- a free-standing (001) film of 4 cation layers cut from non-polar orthorhombic (Pbcn) Hf0.5Zr0.5O2, indexed on a 5.0 × 5.7 × 5.2 Å cell, Hf and Zr in alternate planes, bare: one-shot HSE06 on r2SCAN+rVV10 orbitals and geometries (remark: not checked against measurements; it may have no barrier to the lower form; only metastable) surface energy σ (mean of both faces) 1.57 J/m2, relative energy with the bulk monoclinic (P21/c) phase set to zero 773.9 meV per cation